S6SnTaTi in P3m1, neutral Ti_i center, calculated in a cell of 36 atoms / PBE+D3(BJ) / maximum host-atom displacement Δr_max: 0.280 Å
BiSb3Se2Te4 in Pm / SevenNet-l3i5+D3(BJ) (machine-learned potential) / bulk modulus B0: 43 GPa